Simulation summary

interstitial O at the coincidence interface of Si-terminated CoSi2(111) with N-terminated WC-type TaN(0001), most stable interstitial site that displaces no host atom, one solute atom per 0.86 nm², matched at 7:12 surface cells, rotated by 10.9°, TaN strained by -2.2% and -2.2% by r²SCAN (remark: not checked against measurements; an idealized interface, with no sites tried inside the TaN; a lower structure may exist; the clean interface may be only metastable) -> segregation energy from the CoSi2 lattice interior, interstitial reference site (negative = stable segregation) -1.36 eV